DFT results

formula, system, theory, remark, "ΔE_HOMO relative to the polar Pca2_1 phase, aligned at the anions [eV]", "conduction band edge relative to that of the polar Pca21 phase, with levels aligned at the anions [eV]"
Hf0.75Zr0.25O2 in the orthorhombic Pbcn structure with 12.5% Sc on the cation sublattice and 3.12% charge-compensating vacancies on the O sublattice, "stress-free, one quasi-random Hf21Zr7Sc4O62 cell", HSE06 on r²SCAN+rVV10 geometries, not checked against measurements, -0.40, -0.41
nonpolar Pbcn phase of Hf0.5Zr0.5O2 with 12.5% cation-site Ta and 6.25% anion-site N substitution, "stress-free, one quasi-random Hf14Zr14Ta4O60N4 cell", HSE06 on r²SCAN+rVV10 geometries, not checked against measurements, -0.12, 0.35